DFT results

At the DFT (PBE) level, trigonal CdHgS2 (P3m1) shows a ρ_calc of 5.892 g/cc, a mean nearest-neighbour (NN) spacing of 2.580 angstrom, an a of 4.224 angstrom, a c of 6.877 angstrom and a mean bond length between the S site and its 4 nearest neighbours of 2.584 angstrom.